Compound & Symmetry & System & Theory & Surface energy σ [J/m²] \\
\hline
beta-TaBiO$_{4}$ & - & (001) surface plane & DFT (r2SCAN) & 0.7 \\
BiCsSiS$_{4}$ & P2$_{1}$/c, no. 14 & (101) surface plane & r²SCAN+rVV10 & 0.3 \\
RuMo$_{2}$B$_{2}$ & Pnnm, no. 58 & (100) surface plane & DFT (r2SCAN) & 3.2 \\
In$_{2}$Tm$_{13}$ & P$\bar{1}$, no. 2 & ($\bar{2}$11) surface plane & DFT (r2SCAN) & 1.1 \\
Zr$_{8}$Mg & Cmcm, no. 63 & (041) surface plane & DFT (PBEsol) & 1.8 \\
KBaAsO4 & Pnma & (101) surface & DFT (r2SCAN) & 0.5 \\
Ga$_{2}$NiY & Cmcm, no. 63 & (170) surface plane, no spin & DFT (r2SCAN) & 1.4 \\
Al$_{2}$BaSi$_{2}$ & P$\bar{3}$m1, no. 164 & (10$\bar{1}$1) surface plane & DFT (r2SCAN) & 0.5 \\